{"compound": "beryllium–silicon neutral-atom pair in isolation", "system": "lowest electronic state found, relative to the separate atoms", "method": "scalar-relativistic r²SCAN", "remark": "not checked against measurements", "interaction potential at an internuclear distance of 0.6 Å [eV]": 111.2, "interaction potential at an internuclear distance of 0.7 Å [eV]": 68.72, "interaction potential at an internuclear distance of 0.8 Å [eV]": 45.07, "interaction potential at an internuclear distance of 0.9 Å [eV]": 31.02, "interaction potential at an internuclear distance of 1 Å [eV]": 22.00, "interaction potential at an internuclear distance of 1.1 Å [eV]": 15.77}
{"compound": "SiCl4 adsorbed on GaAs(100)-(2×2), ending in As-S pairs", "system": "coverage 0.78 per nm², intact", "method": "ωB97M-V//r²SCAN+rVV10", "remark": "not checked against measurements", "adsorption energy, defined as E(adsorbate/surface) − E(surface) − E(free adsorbate) [eV]": -0.63}
{"compound": "gaseous Ti(CF3)(OMe)3", "system": "name: trimethoxo(trifluoromethyl)titanium", "method": "ωB97M-V//ωB97X-D3(BJ)", "F 2p character of the vertically ionized orbital [%]": 37, "C 2p character of the vertically ionized orbital [%]": 23, "Ti 3d character of the vertically ionized orbital [%]": 17, "C 2s character of the vertically ionized orbital [%]": 12, "weight of the vertical-ionisation hole orbital outside the span of the occupied free-atom shells [%]": 5, "hole-orbital RMS radius (vertical ionisation) [Å]": 1.5}
{"compound": "Cu substituting for Si at the Σ11 (113)[1-10] symmetric tilt grain boundary in fluorite CoSi2", "system": "1.07 solute atoms per nm²", "method": "r²SCAN + Landauer transport", "remark": "this method missed its lab check on pure metals' clean boundaries; may not be converged", "RA_doped − RA_clean [fΩ m²]": -0.23, "resistance–area product (RA) [fΩ m²]": 1.76, "1 − T̄ (T̄ = mean electron transmission probability) [%]": 58.5, "G/A (Landauer) [×10¹⁵ S/m²]": 0.3331}
{"compound": "gas-phase reaction Al(CH3CH(CH3)O)(CH3)2 + HOSiH2OSiH2OH → Al(OSiH2OSiH2OH)(CH3CH(CH3)O)(CH3) + CH4", "system": "second reactant: a molecular model of a pair of neighbouring silanols; surface modeled: silica", "method": "transition-state theory with Eckart tunneling on PBE0-D3(BJ)//ωB97X-D3(BJ)", "remark": "not checked against measurements; a proton relay through the neighboring OH wasn't searched, and can be far lower; overstated, as the saddle lies below the reactants", "log10 of the bimolecular rate constant in cm³/(molecule·s) at 100 °C (high-pressure limit)": -9.7, "log10 of the bimolecular rate constant in cm³/(molecule·s) at 200 °C (high-pressure limit)": -10.9, "log10 of the bimolecular rate constant in cm³/(molecule·s) at 300 °C (high-pressure limit)": -12.1, "log10 of the bimolecular rate constant in cm³/(molecule·s) at 400 °C (high-pressure limit)": -12.9}
{"compound": "β-Si₃N₄", "space_group": "P6₃/m, no. 176", "system": "Hᵢ-Ti_Si complex, charge 0, spin 1/2, about Cs symmetry, nucleus: Si with 4 N at 1.67 to 1.74 Å, 3.2 Å from the atom with the most spin", "method": "HSE06 hybrid DFT", "spin-up minus spin-down electron count in the atom's Voronoi cell [electrons]": 0.007, "net s-electron spin within the atom's projector augmented-wave sphere [electrons]": 0.003, "N_p↑ − N_p↓ in the atom's PAW sphere [electrons]": 0.004}
{"compound": "a free-standing (110) film of 4 cation layers cut from α-PbO2-type (Pbcn) SnO2", "system": "indexed on a 4.7 × 5.7 × 5.2 Å cell, bare", "method": "r²SCAN+rVV10", "remark": "not checked against measurements", "⟨d_bond⟩ in cation layer 1 from the surface (both faces averaged) [Å]": 2.047, "⟨d_bond⟩ in cation layer 2 from the surface (both faces averaged) [Å]": 2.059}
{"compound": "aqueous [AlCl2(OH)(H2O)3]", "system": "octahedral, singlet", "method": "B3LYP-D4/C-PCM with 12 explicit outer waters", "mean Al–Cl bond distance [Å]": 2.357, "average Al–OH bond length [Å]": 1.842, "Al–water bond distance (avg.) [Å]": 1.961, "number of H-bonds donated to outer-shell waters": 6, "number of HOH···solute hydrogen bonds from the outer waters": 6}
{"compound": "vapor-phase elimination of atomic Br from SrBr₂ to give SrBr", "method": "CCSD(T)//ωB97X-D3(BJ)", "remark": "not checked against measurements", "BDE at 0 K [eV]": 4.28}
{"compound": "wurtzite AlN", "space_group": "P63mc", "system": "B on Al's site next to interstitial N, charge +3, atom: Al with 4 N at 1.83 to 2.31 Å, 3.1 Å from the defect", "method": "PBEsol ΔSCF on r²SCAN geometries", "remark": "such values missed their lab check, which had only other elements", "E_B(Al 2p) − E_B(Al 2p, perfect crystal) [eV]": 1.98}
{"compound": "Al₃Ru₂", "space_group": "I4/mmm, no. 139", "system": "off-center N on Al's site, the 4e Al site", "method": "RPBE", "remark": "not checked against measurements", "relative formation energy of N (most stable site = 0) under extreme Ru-rich conditions, at which a native defect forms at no energy cost [eV]": 0.66, "relative formation energy of N (most stable site = 0) under extreme Al-rich conditions, at which a native defect forms at no energy cost [eV]": 2.23, "formation energy above that of the most favorable N site, for chemical potentials at the middle of their allowed range [eV]": 1.36}
{"compound": "amorphous-phase In₂O₃", "system": "In atom (bonded to 5 O; 2.71 Å from the defect) at an O vacancy (charge 0; the missing O was bonded to 4 In; nearest metals In at 1.6 Å, In at 2.1 Å, In at 2.1 Å and In at 2.7 Å)", "method": "r2SCAN meta-GGA", "remark": "not checked against measurements; a learned potential made the glass; it may ionize in a larger cell; with the core hole its sign may differ", "initial-state In 1s binding energy relative to the average for indium in the defect-free film [eV]": 0.26, "initial-state indium 1s core-electron binding energy minus that of the same atom without the defect [eV]": 0.17}
{"compound": "InGaZnO₄ in a low-density amorphous state at 4.75 g/cm³", "system": "O atom (neighbours Ga at 1.82 Å (which has 4 O), In at 2.19 Å (5 O), In at 2.22 Å (5 O)), defect-free, quenched sample 4, 1 eV broadening, energy scale calibrated to ZnO's measured peak", "method": "r²SCAN with a full core hole", "remark": "not checked against measurements; a learned potential made the glass", "O K-edge XAS peak cross-section (1st of 3 peaks) [Mb]": 1.01, "O K-edge XAS peak cross-section (peak 2 of 3) [Mb]": 0.84, "O K-edge NEXAFS cross section at the 3rd of 3 maxima [Mb]": 0.42}
{"compound": "the gas-phase dissociative electron attachment e⁻ + TiH3(SH) → TiH2(SH)⁻ + H", "method": "PBE0-D3(BJ)//ωB97X-D3(BJ)", "remark": "not checked against measurements", "E_th (thermochemical, 0 K) [eV]": 0.74}
{"compound": "an isolated pair of neutral Ni and Zr atoms", "system": "lowest electronic state found, relative to the separate atoms", "method": "scalar-relativistic ωB97M-V", "remark": "not checked against measurements", "interaction potential at an internuclear distance of 1.2 Å [eV]": 37.16, "interaction potential at an internuclear distance of 1.3 Å [eV]": 21.60, "interaction potential at an internuclear distance of 1.4 Å [eV]": 12.13, "interaction potential at an internuclear distance of 1.5 Å [eV]": 6.350, "interaction potential at an internuclear distance of 1.6 Å [eV]": 2.903, "interaction potential at an internuclear distance of 1.8 Å [eV]": -0.325}
{"compound": "gaseous RhH(CH2CHCH2)2", "method": "ωB97X-D3(BJ)", "total dipole moment [D]": 0.35}